CaIrO3-type Al2O3 [Cmcm], at 4.5 GPa by DFT-PBEsol => electron effective mass 0.36 m0
AgBC4As4 [P-43m] by r2SCAN+D4 => electron effective mass 1.63 m0